Relaxed structures from a DFT study of Y on La's site next to a vacancy of La in La2O3 (P-3m1)

They can include metastable forms, forms that only their symmetry keeps from distorting, and reference structures, such as a clean host or a free molecule. Many lattices were held, and may come from another functional. Learned potentials proposed many of the starting structures, and made any amorphous part.

A supercell with the defect (46 La, 72 O and 1 Y atoms, charge -3), relaxed in r2SCAN:
119
Lattice="0 13.6321 0 11.8057 -6.816 0 0 -6.816 -12.254" pbc="T T T"
O 9.706 -10.155 -12.175
O 7.868 -6.814 -12.239
O 9.861 -3.49 -12.225
O 0.003 -0.007 -12.236
O 2.188 -3.22 -12.116
O 11.758 -0.341 -12.075
La 0.011 -4.568 -10.903
La 9.84 -7.992 -10.751
La 5.903 -7.947 -10.75
La 3.893 -4.499 -10.791
La 7.907 2.278 -10.778
La 7.887 -4.576 -10.732
La 11.796 -4.601 -10.688
La 1.988 -1.157 -10.742
La 9.888 -1.177 -10.719
La 5.934 -1.11 -10.736
La 3.925 2.272 -10.746
La 1.89 5.669 -10.747
O 7.828 -9.083 -10.086
O 1.948 -5.675 -10.147
O 5.878 -5.673 -10.145
O 0.007 -2.318 -10.141
O 7.862 -2.303 -10.101
O 4.002 -2.237 -10.05
O 9.861 1.127 -10.146
O 5.913 1.162 -10.116
O 3.927 4.563 -10.142
O 9.838 -5.71 -10.033
O 11.804 -2.384 -9.958
O 1.972 1.146 -10.042
O 11.804 -11.42 -8.334
O 9.823 -7.986 -8.324
O 5.922 -7.918 -8.338
O 7.86 -4.589 -8.313
O 3.916 -4.535 -8.338
O 1.986 -1.144 -8.314
O 5.903 -1.084 -8.307
O 9.861 -1.132 -8.289
O 3.942 2.267 -8.333
O 7.898 2.268 -8.337
O 1.929 5.697 -8.311
O 11.797 -4.611 -8.192
La 5.877 -5.668 -7.658
La 0.009 -2.309 -7.662
La 9.858 1.13 -7.663
La 3.922 4.556 -7.656
La 1.956 7.955 -7.667
La 9.835 -5.723 -7.558
La 3.954 -2.259 -7.638
La 7.871 -2.287 -7.634
La 1.98 1.125 -7.579
La 5.914 1.167 -7.644
La 7.858 4.539 -7.641
La 0.004 4.481 -7.533
O 2.232 3.557 -6.25
O 11.788 -7.188 -6.206
O 5.835 -3.363 -6.172
O 9.555 -3.266 -6.218
O 3.906 0.04 -6.157
O 5.966 3.446 -6.187
O 4.002 6.854 -6.164
O 7.892 -6.832 -6.15
O 1.962 -3.49 -6.146
O 7.788 0.045 -6.113
O 9.842 3.317 -6.128
O 0.002 6.786 -6.11
La 9.896 -7.939 -4.594
La 3.927 -4.529 -4.63
La 7.962 -4.53 -4.589
La 9.862 -1.221 -4.587
La 1.882 -1.084 -4.595
La 5.876 -1.1 -4.607
La 11.802 2.218 -4.616
La 3.83 2.298 -4.597
La 7.875 2.255 -4.62
La 1.943 5.617 -4.6
La 5.931 5.705 -4.619
O 3.895 -2.244 -3.957
O 7.883 4.535 -3.956
O 1.989 7.922 -3.958
O 5.927 7.99 -3.968
O 9.732 -5.773 -3.861
O 7.816 -2.248 -3.911
O 9.822 1.086 -3.946
O 5.853 1.18 -3.946
O 0.007 4.635 -3.868
O 3.978 4.571 -3.93
O 0.006 11.284 -3.899
O 2.084 1.055 -3.829
O 5.859 -1.094 -2.153
O 11.803 2.193 -2.174
O 7.868 2.258 -2.165
O 5.942 5.721 -2.176
O 3.931 9.108 -2.179
O 7.89 -4.517 -2.123
O 9.828 -1.179 -2.121
O 1.918 -1.111 -2.108
O 3.869 2.301 -2.121
O 9.858 5.624 -2.124
O 1.99 5.671 -2.142
La 9.865 -5.723 -1.552
Y 2.081 1.06 -1.639
La 0.034 4.491 -1.556
La 7.839 -2.257 -1.481
La 3.902 -2.244 -1.513
La 9.833 1.095 -1.506
La 5.856 1.177 -1.513
La 7.868 4.54 -1.508
La 3.962 4.569 -1.485
La 1.976 7.935 -1.511
La 5.918 7.984 -1.521
La 0.001 11.293 -1.468
O 0.17 2.136 -1.326
O 3.815 0.082 -0.134
O 5.908 3.434 -0.057
O 5.883 -3.377 -0.034
O 7.872 6.812 -0.024
O 3.95 6.853 -0.006
O 1.941 10.182 -0.009
